Calculated properties

[GGA-PBEsol] artroeite (H2PbAlO2F3), substitutional N impurity at the O site (3-fold site), 1/8 substitution: net spin moment of the cell = 1 μB
[PBE0] hexagonal GaS, substitutional Ru impurity at the S site, 1/16 substitution: net spin moment of the cell = 2 μB, largest spin moment on one atom = 1.928 μB
[LDA] VB2F8 (space group C2/m), substitutional O impurity at the F site (site 3 of 3), 12.5% O-doped: net spin moment of the cell = 2 μB, largest spin moment on one atom = 1.870 μB
[r2SCAN+rVV10] Na4TiO4 (space group P-1), neutral Na vacancy (site 3 of 4), 36-atom cell: net spin moment of the cell = 1 μB, largest spin moment on one atom = 0.183 μB